First-principles data

4H-SiC, doped with 10^20.25 cm⁻³ Al, grown at 2100 °C with anion share 1 and 10^−1 bar of hydrogen by HSE06 with charged-cell correction (remark: hydrogen from H2 or its compound with the anion, whichever gives it the lower chemical potential) -> acceptor ionization energy E<sub>A</sub> 0.213 eV
lithium-doped ZnO with a dopant concentration of 10^19.3 cm⁻³, annealed at 750 °C after growth at 1300 °C, an anion share of 0.9 and a hydrogen partial pressure of 10^0 bar by VASP (PBEsol with hybrid band edges) (remark: hydrogen from H2 or its compound with the anion, whichever gives it the lower chemical potential) -> acceptor ionization energy E<sub>A</sub> 0.400 eV
AlN incorporating 2% GaN and 10^15.5 magnesium atoms per cm³, grown at 1275 °C with anion share 1 under a hydrogen pressure of 10^0 bar and subsequently heat-treated at 1000 °C by VASP (PBEsol with hybrid band edges) (remark: hydrogen from H2 or its compound with the anion, whichever gives it the lower chemical potential) -> acceptor ionization energy E<sub>A</sub> 1.20 eV
Cu2O, doped with 10^16.6 cm⁻³ Li, grown at 750 °C with anion share 0.8 by our DFT code (r²SCAN) -> acceptor ionization energy E<sub>A</sub> 0.145 eV, decimal logarithm of the compensation charge density in cm⁻³ 15.15
ZnTe with 10^19 lithium dopant atoms per cubic centimetre, synthesized at 1000 °C with the anion share set to 1 by HSE (33% exact exchange) with PBEsol spin-orbit shift -> acceptor ionization energy E<sub>A</sub> 0.0447 eV
4H-SiC with aluminum doping of 10^17.2 cm⁻³ for a growth temperature of 1200 °C and an anion share of 1 by HSE06 with charged-cell correction -> acceptor ionization energy E<sub>A</sub> 0.213 eV
SnSe with 10^17.5 sodium dopant atoms per cubic centimetre, synthesized at 480 °C with the anion share set to 1 by HSE (33% exact exchange) -> acceptor ionization energy E<sub>A</sub> 0.00300 eV
(Be, In)-codoped GaN (10^19 and 10^19 cm⁻³, respectively) grown at 700 °C, an anion share of 1 and a hydrogen partial pressure of 10^0 bar by VASP (PBEsol with hybrid band edges) (remark: hydrogen from H2 or its compound with the anion, whichever gives it the lower chemical potential) -> acceptor ionization energy E<sub>A</sub> 0.406 eV